Formula  System  Method  Remark  Result
amorphous InGaZnO4 of low density (5.24 g/cm³)  O atom (neighbours Ga at 1.94 Å (which has 5 O), Zn at 1.95 Å (4 O), In at 2.21 Å (5 O), In at 2.33 Å (4 O); 4.62 Å from the defect) at an O vacancy holding two H (charge +1; as one H on metal and a hydroxyl; the missing O was bonded to 1 In, 1 Ga and 1 Zn; nearest metals Ga at 1.7 Å, Zn at 2.0 Å, Zn at 2.9 Å, In at 3.0 Å and In at 3.6 Å)  HSE06 on r²SCAN geometries  a learned potential made the glass  s-orbital spin population in the atom's PAW sphere 0.008 electrons; p-electron spin moment of the atom within its PAW sphere 0.045 electrons
amorphous phase of In-Ga-Zn-O with 1:1:4 cation stoichiometry  H atom (neighbours Zn at 1.80 Å (which has 3 O), Zn at 1.83 Å (3 O), Zn at 1.99 Å (3 O); nearest O at 2.68 and 2.71 Å; H at 2.27 Å) at an O vacancy holding two H (charge +1; as two H on metals; the missing O was bonded to 1 In and 3 Zn; nearest metals Zn at 1.8 Å, Zn at 1.9 Å, Zn at 2.1 Å, In at 2.6 Å and Ga at 3.2 Å)  HSE06 on r²SCAN geometries  a learned potential made the glass; this form is never the stable one in HSE06  s-orbital spin population in the atom's PAW sphere 0.078 electrons